Simulation summary

When a (101̄4)-oriented surface of Sc₁₆O₁₅ in No. 166 is calculated with r²SCAN, the r2SCAN-calculated energy of nondissociative adsorption of CH₄ is -0.16 eV.
When Zr₃LiTe₆ in No. 164 is calculated with r2SCAN+D4, the net magnetization is 0.00 μ_B/atom.
We ran r2SCAN+rVV10 on K₃Sb₂Cl₉ in No. 62 and found that its ΔEf is -1.62 eV atom⁻¹.
When Ti₃MgSr₂O₉ in No. 123 is calculated with G₀W₀@r2SCAN, the theoretical Eg^QP (G₀W₀) is 3.75 eV.
We ran the study of a defect (r2SCAN, against HSE06's band edges) on O on S's site in ZnBeS2 in R3m and found that its defect formation enthalpy at mid-gap EF under the growth conditions most favourable to the defect is 1.72 eV and its defect formation energy at mid-gap on the lowest-energy site under the most favorable growth conditions is 1.72 eV.
We ran PBEsol on Nb₂BN in No. 63 and found that its ΔEf is -1.07 eV atom⁻¹.
When a (112̄3)-oriented surface of Pb₃Te₄ in No. 166 is calculated with r2SCAN+rVV10, the surface energy per unit area is 0.29 J/m2.
We ran r²SCAN on Bi₅HfLa₃ in No. 193 and found that its net magnetization is 0.00 μ_B/atom.
We ran r2SCAN+rVV10 on the (010) surface of SrCa3Sn4O12 in Pm (remark: from the mean of two faces 1.9 eV apart; about 1.5 eV more on a face of like energy) and found that its electron affinity Eea calculated with a semilocal XC functional is 2.56 eV and its E_vac − E_VBM (semilocal DFT) is 5.67 eV.
When Mn₃YBa₂O₈ in No. 123 is calculated with r²SCAN, the volume is 12.6 Å3/atom.
Experimentally, AlTaO4 (alumotantite, Pbcn) has a density of 7.47 g/cm³. We ran r²SCAN on AlTaO4 in Cmmm and found that its ρ is 7.29 g/cc, its energy above the convex hull of competing phases is 57 meV atom⁻¹ and its cohesive energy of the solid is 6.97 eV atom⁻¹.
We ran r²SCAN on Sc3TiNi4 in P4/mmm and found that its theoretical band gap Eg is 0.00 eV.
When a (001)-oriented surface of In₂AsSe in No. 123 is calculated with PBEsol, the surface energy per unit area is 0.38 J/m2.
When the (11-1) surface of Sr2YSbO6 in P21/c is calculated with r²SCAN, the surface energy per unit area is 1.24 J/m2.
We ran HSE06+D3 on SnCdSbAs in No. 9 and found that its theoretical band gap Eg is 0.37 eV.
When a (211)-oriented surface of ZnAuSc₂ in No. 123 is calculated with r2SCAN+rVV10, the workfunction is 3.65 eV.